## Cu<sub>2</sub>SiTe<sub>3</sub> (space group Cc)
r²SCANh results
calculated E<sub>g</sub>: 1.0 eV

## W<sub>2</sub>Co<sub>2</sub>NiRh (space group C2), (001) in-plane biaxial strain of +1.6%
DFT (LDA) results
density of states within about 0.2 eV of the Fermi energy: 1.075 states/eV per atom

## K<sub>3</sub>AsP<sub>2</sub> (space group C2/c), +1.6% axial strain along [100] at fixed cross-section
optPBE-vdW results
electron effective mass m*: 2.13 m₀

## Hf<sub>3</sub>ZrO<sub>8</sub> (space group Amm2), (001) in-plane biaxial strain of +1%
GW (G0W0 from HSE06) results
calculated E<sub>g</sub>: 6.4 eV

## CoGa<sub>2</sub>O<sub>6</sub> (space group Pnnm)
DFT-PBEsol results
formation enthalpy: -1.2 eV atom⁻¹

## PdPtAu<sub>7</sub> (space group P-31m)
DFT-PBEsol results
formation enthalpy: 0.0 eV atom⁻¹

## Ni<sub>3</sub>AgInBi (space group P-6m2)
hybrid DFT (HSE06) results
remark: without LO-TO splitting
highest Γ-point phonon frequency: 202 cm-1

## Rb<sub>2</sub>Al<sub>2</sub>Se<sub>3</sub>S (space group P1), pressurized to 1 GPa
hybrid DFT (HSE06) results
lattice parameter along the a axis: 5.908 Å
b: 7.002 Å
unit-cell parameter c: 7.004 Å
D<sub>calc</sub>: 3.417 g/cm³
nearest-neighbor distance averaged over all atoms: 2.612 Å
shortest Al–neighbor distance in the first coordination shell: 2.243 Å

## C25H23NS (space group C2)
r²SCAN+D3(BJ) results
remark: doubtful: it includes the strain energy of another functional's geometry
formation enthalpy: -0.1 eV atom⁻¹

## TaV<sub>2</sub>Ni<sub>6</sub>Cd<sub>3</sub> (space group Cmmm)
DFT-PBEsol results
Debye temperature Θ<sub>D</sub> from the average sound velocity: 337.5 K

## Fe<sub>3</sub>Pd (space group P2/m)
PBEsol+SOC results
density of states within about 0.2 eV of the Fermi energy: 0.773 states/eV per atom
largest local magnetic moment (spin contribution): 2.687 μ_B
maximum magnitude of the site-projected orbital moment: 0.058 μ_B

## CsAlAsH (space group P3m1), (0001) in-plane biaxial strain of +2.4%
DFT (LDA) results
electron effective mass m*: 0.17 m₀

## barium metatitanate (space group Pm-3m), in the BaTaO<sub>3</sub> lattice
DFT-PBEsol results
calculated E<sub>g</sub>: 1.6 eV
expt.: unstrained BaTiO3 (Pm-3m): band gap = 3.41 eV (thermal gap from high-temperature equilibrium conductivity (above 600 C), conductivity minimum vs PO2)

## Nb<sub>3</sub>S<sub>5</sub>Se (space group P3m1), in the Re<sub>3</sub>S<sub>5</sub>Se lattice
TM results
calculated E<sub>g</sub>: 0.0 eV

## Sr4Pd2Au (space group R-3m), R-3m order with 100% unlike pairs
DFT (r2SCAN) results
lattice parameter along the a axis: 5.302 Å
unit-cell parameter c: 26.09 Å
D<sub>calc</sub>: 5.963 g/cm³
nearest-neighbor distance averaged over all atoms: 3.248 Å

## potassium cyanide (space group R3m)
RS-DDH results
calculated minimum direct band gap: 9.580 eV